DFT results

Calculations on Co$_{3}$Si in No. 221 (+1.5% (111) biaxial strain) with AM05 yield a N(E) within ~0.2 eV of E$_{F}$ of 1.464 states/eV per atom, an avg. Fermi velocity v$_{F}$ of 1.866 10⁵ m/s, a spin polarization near E$_{F}$ of -32.15 %, a highest spin magnetic moment among all atomic sites of 0.401 μB, a strain-induced change in total energy of 7.601 meV per atom and an average in-plane normal stress (+ tensile, − compressive) of 7.882 GPa.
Calculations on Ni$_{4}$AuIn$_{3}$ in No. 123 with rev-vdW-DF2 yield a N(E) within ~0.2 eV of E$_{F}$ of 0.527 states/eV per atom.